Computed values

r²SCAN gives SrRh2SnSb in P4/nmm, No. 129 a magnetic moment of 0.00 μB per atom. HSE06 gives CH3Cl3Sn in Pnma, No. 62 a calculated band gap of 5.08 eV. r²SCAN predicts that the 99Ru Mössbauer spectrum of La3Ru2Ga4 in C2/m has an isomer shift against Ru metal (Ru) of -0.31 mm/s, a quadrupole coupling (Ru) of -0.44 mm/s, a field gradient Vzz (Ru) of -5.65 ×10²¹ V/m² and a field gradient's asymmetry (Ru) of 0.57. r²SCAN predicts that HfMnGe2 in Pbam, No. 55 has a formation energy of -0.46 eV per atom. r²SCAN gives IrPtGe6S2 in P-1, No. 2 an elastic constant (C24) of -5.3 GPa, an elastic constant (C25) of 0.4 GPa, an elastic constant (C26) of 8.7 GPa, an elastic constant (C34) of -17.8 GPa, an elastic constant (C35) of 1.7 GPa and an elastic constant (C36) of 0.4 GPa. r2SCAN+rVV10 gives Ti2SbS6 in C2/m, No. 12 a quadrupole coupling size (Sb) of 31.2 MHz and a highest NQR line (Sb) of 9.17 MHz. r2SCAN+rVV10 gives C6H10Cl2CuN14 in P2_1/c, No. 14 a magnetic moment of 0.03 μB per atom. r2SCAN+U gives Ca2TiWO6 in P2_1/c, No. 14 a mean Bader basin volume (Ca) of 11.4 Å³, a mean Bader basin volume (Ti) of 6.8 Å³, a mean Bader basin volume (W) of 10.7 Å³ and a mean Bader basin volume (O) of 12.7 Å³. r²SCAN gives CaCoGa3 in C2/m, No. 12 a bulk modulus of 80 GPa. r²SCAN gives Ca3AgAu4 in P4/mmm a colour CIELAB (L*) of 83, a colour CIELAB (a*) of 1, a colour CIELAB (b*) of 3 and a colour CIELAB (C*) of 3. r2SCAN+rVV10 gives K6MnTe4 in P63mc a distance to the next valence band of its spin of 0.06 eV. r²SCAN gives SrBi2IrO6 in P2_1/c, No. 14 an elastic constant (C11) of 178 GPa, an elastic constant (C12) of 59.3 GPa, an elastic constant (C13) of 41.4 GPa, an elastic constant (C22) of 161 GPa, an elastic constant (C23) of 38.4 GPa and an elastic constant (C33) of 117 GPa. r²SCAN gives arsenopyrite-type RuSbTe in P2_1/c, No. 14 a field gradient Vzz (Ru) of -6.51 ×10²¹ V/m², a field gradient's asymmetry (Ru) of 0.29, a quadrupole coupling size (Ru) of 72.5 MHz, a highest NQR line (Ru) of 21.4 MHz, a field gradient Vzz (Sb) of 30.5 ×10²¹ V/m² and a field gradient's asymmetry (Sb) of 0.32. r2SCAN+rVV10 predicts that beta-tellurium monoiodide has an electrons per atom (filled shells, Te 5s) of 1.9, a band centre from the valence band top (filled shells, Te 5s) of -11.20 eV, an electrons per atom (filled shells, Te 5p) of 3.8, a band centre from the valence band top (filled shells, Te 5p) of -3.08 eV, an electrons per atom (filled shells, I 5p) of 5.2 and a band centre from the valence band top (filled shells, I 5p) of -1.81 eV. r2SCAN+rVV10 gives Sr(SeH)Br in C2/m, No. 12 a hole mass (along b) of 1.3 m_e and a hole mass (along a) of 14 m_e. r²SCAN gives Sr3Ag4Sn4 in Immm, No. 71 an electrons per atom (filled shells, Ag 4d) of 9.8, a band centre from the Fermi level (filled shells, Ag 4d) of -5.00 eV, an electrons per atom (filled shells, Sn 5s) of 1.6, a band centre from the Fermi level (filled shells, Sn 5s) of -7.13 eV, an electrons per atom (filled shells, Sn 5p) of 3.4 and a band centre from the Fermi level (filled shells, Sn 5p) of -2.18 eV.